First-principles data

Compound, Space group, System, Method, Remark, Result
clean Si(100)-p(2×2) with buckled dimers, -, "one impact of a neutral 50 eV Ar atom, at normal incidence, aiming point 0.1 Å from the highest Si atom, line of incidence 0.10 Å from surface Si and 1.82 Å from Si at a depth of 1.4 Å, substrate at 0 K", r2SCAN molecular dynamics, "one trajectory, not a mean", "kinetic energy of the atoms that stay (at the run's end, after 406 fs) 5.15 eV; gain in potential energy (at the run's end, after 406 fs) 15.88 eV; energy carried off by the damping that stands for the surrounding solid (at the run's end, after 406 fs) 27.47 eV"
SiCl2OH* → SiCl2* + OH* on the Si-terminated (10-11) surface of hexagonal MoSi2, -, -, harmonic transition-state theory on optB88-vdW//rev-vdW-DF2, the same calculation in rev-vdW-DF2 missed its lab check on barriers, "log10 of the forward rate constant in s⁻¹ (200 °C) 11.5; log10 of the forward rate constant in s⁻¹ (300 °C) 11.8; log10 of the forward rate constant in s⁻¹ (400 °C) 12.0; log10 of the backward rate constant in s⁻¹ (300 °C, per site at unit coverages) 10.0"
clean Mo(110) surface after uptake of 14.3 N atoms/nm², -, 0.84 nm^2 surface supercell, r2SCAN+rVV10, "a rebuilt layer, which a real surface needn't reach; from a provisional projection", mean ICOHP of the intact back bonds to Mo before the modification (lifted surface Mo bonded to 3 N of the added atoms) -2.23 eV; mean ICOHP of the intact back bonds to Mo after the modification (lifted surface Mo bonded to 3 N of the added atoms) -1.26 eV
a free-standing (100) film of 6 cation layers cut from polar orthorhombic (Pca21) ZrO2, -, "polar axis c, with 2 × (O replaced by NH) on each face per 26 Å² cell", LDA on r2SCAN+rVV10 geometries, not checked against measurements, "surface energy (mean of both faces, relative to the crystal and free NH3 and H2O at 0 K) 2.94 J/m2; energy relative to the bulk monoclinic (P21/c) phase and free NH3 and H2O at 0 K 827.8 meV per cation; energy of the crystal that it was cut from relative to the bulk monoclinic (P21/c) phase 40.1 meV per cation; energy change from the bare film (per O replaced by NH, taking up NH3 and giving off H2O, negative if favorable) 0.968 eV"
surface site with coordination number 5 on α-AlF3(01-12), -, "reaction Al* + 3 F* + Sn(acac)2(g) → Al vacancy + AlF2(acac)(g) + SnF(acac)(g) at a top Al atom (originally bonded to 5 F), 1.92 nm^2 surface supercell", ωB97M-V//r2SCAN+rVV10, r2SCAN+rVV10 missed its lab check on which materials etch, overall reaction energy per atom removed 4.10 eV
antiparallel BL SnS2 in the AbC AcB → AbC BaC sliding transition, -, "4 GPa pressure applied perpendicular to the layers, first letter is the lowest site, anion sites in capitals", optB86b-vdW, not checked against measurements, lattice constant (fixed at the lone layer's) 3.669 Å; change in the electrostatic potential step (vacuum above minus below) -116.3 mV; switchable 2D polarization (half the magnitude of the change in the vertical dipole per area) 0.515 pC/m; 2D elastic constant C11 of one layer 73.3 N/m; 2D elastic constant C12 of one layer 17.4 N/m
the reaction Ru(C6H6)* + O* → Ru(cyclo[CCHCHCHCHCH])* + OH* on Ru(10-11), -, -, harmonic transition-state theory on rev-vdW-DF2, this method missed its lab check on barriers, "log10 of the forward rate constant in s⁻¹ (200 °C, per site at unit coverages) -2.6; log10 of the forward rate constant in s⁻¹ (300 °C, per site at unit coverages) 0.3; log10 of the forward rate constant in s⁻¹ (400 °C, per site at unit coverages) 2.3; log10 of the backward rate constant in s⁻¹ (300 °C, per site at unit coverages) 3.1"
"amorphous mixed oxide of indium, gallium and zinc in the atomic proportions 3:1:1", -, "Ga atom (bonded to 4 O at 1.84 to 1.90 Å), defect-free, melt-quenched sample 2", LAK on r2SCAN geometries, such values missed their lab check; a learned potential made the glass, quadrupole coupling C_Q of ⁷¹Ga -13.7 MHz
reaction of H2O with SiH(OH)(GeH3)(SiH3) in water to give Si(OH)2(GeH3)(SiH3) and H2, -, "in pure water, 1 M undissociated molecules, continuum solvation only", DLPNO-CCSD(T)/CBS//B3LYP-D4 plus ωB97M-V/SMD solvation, checked against only a few measurements, Gibbs energy of reaction at 25 °C -73.6 kJ/mol
β-Si3N4, P63/m, "C on N's site, in its lowest form at each charge", DD-r2SCAN, its two charges lie on unlike sites or axes; not checked against measurements, transition level above valence band (0/-1) 2.69 eV; pressure coefficient of the transition level's height above the valence band (0/-1) -3 meV/GPa; pressure coefficient of the transition level's depth below the conduction band (0/-1) 17 meV/GPa
"amorphous mixed oxide of indium, gallium and zinc in the atomic proportions 5:1:3", -, "O atom (bonded to 2 In and 2 Zn; 2.61 Å from the defect) at interstitial H (charge -1; as H on metal; nearest metals In at 1.8 Å, Zn at 1.9 Å, In at 2.7 Å, Zn at 2.8 Å and Zn at 3.6 Å)", r²SCAN, such values missed their lab check; a learned potential made the glass; usually not the lowest form at this charge, quadrupole coupling C_Q of ¹⁷O 2.58 MHz; field-gradient asymmetry η 0.62
amorphous TiO2 film surface with an areal OH density of 4.1/nm², -, "reaction [C6H6N]* + Ru(tmm)(CO)3 → [C6H6N]Ru(tmm)(CO)2* + CO (Ru(tmm)(CO)3 = tricarbonyl(trimethylenemethane)ruthenium) at a full inhibitor layer of aniline (bound by aniline + OH* → C6H6N* + H2O; 2.7 per nm²), 1.46 nm² slab cell, gas phase at 10 Pa", transition-state theory on HSE06-D3(BJ)//r2SCAN+rVV10, not checked against measurements; an unconfirmed saddle; one patch of a glass that a learned potential made; with estimated vibrations, log10 of the rate constant of the reaction from the adsorbed state in s⁻¹ (250 °C) -6.1
F_i in amorphous InGaZnO4 with a low mass density of 5.24 g/cm³, -, "fluoride-type F with bonds of 2.18 Å to Ga and of 2.20 and 2.33 Å to In, defect in the -1 state", r²SCAN, a learned potential made the glass, "highest harmonic wavenumber of the defect's atoms, with the host held 391 cm-1; Bader charge of that F -0.82 e"
amorphous HfSiO4, -, "one Kr atom, at one cell's lowest site, centred 2.77 Å from the nearest atom of the undisturbed glass, closest contact Kr to O 2.85 Å, at rest", r2SCAN+rVV10, a learned potential made the glass, harmonic wavenumber of the guest with the glass held still (highest mode) 120 cm-1; harmonic wavenumber of the guest with the glass held still (2nd highest mode) 100 cm-1; harmonic wavenumber of the guest with the glass held still (3rd highest mode) 60 cm-1
bare C54-TiSi2(001), -, "reaction MoO2(acac)2 → MoO(acac)2* + O* (with further changes of bonds; MoO2(acac)2 = bis(acetylacetonato)dioxomolybdenum), 1.57 nm² cell", r2SCAN+rVV10, not checked against measurements; other bonds change too; the slab has a lower form, reaction energy (from the separated reactants to the adsorbed products) -6.27 eV
an isolated pair of neutral Cu and Mo atoms, -, "lowest electronic state found, relative to the separate atoms", scalar-relativistic MP2, "not checked against measurements; less sure, as one determinant describes the pair poorly", interaction energy (1 Å apart) 119.3 eV; interaction energy (1.1 Å apart) 74.58 eV; interaction energy (1.2 Å apart) 46.73 eV; interaction energy (1.3 Å apart) 29.28 eV; interaction energy (1.5 Å apart) 11.45 eV; interaction energy (1.6 Å apart) 7.058 eV